We ran HSEsol on Ca2N (R-3m, rhombohedral) and found that its cell length a is 3.565 Å and its c is 19.198 Å. Measurements on it find a = 3.638 Å (anti-CdCl2 type).
When pyrite-type NiS2 (Pa-3) is calculated with vdW-DF2, the incompressibility is 69 GPa. When NiS2 (Pa-3) is measured, the bulk modulus is 109 GPa (vaesite, isothermal, linear P-V fit to 4 GPa, static compression).